{"formula": "4H-CSi", "case": "Al atom occupying a C lattice site, C_h site, net magnetic moment 1 μB at q = 0 and 0 μB at q = -1, not the lowest-energy form but a metastable one at q = -1", "xc": "r2SCAN", "remark": "the same atoms are lower as another defect; such values missed their lab check", "emission width at 0 K (electron capture at charge 0) [eV]": 0.37, "emission width at 0 K (hole capture at charge -1) [eV]": 0.36}
{"formula": "GaN", "case": "Fe atom occupying a Ga lattice site next to a Ga-site vacancy, total magnetization (μB): 2 for q = 0, 3 for q = -1", "xc": "HSE06", "remark": "the spin is unsure; may be a broken-symmetry spin state; such values missed their lab check", "emission width at 0 K (hole capture at charge -1) [eV]": 0.34}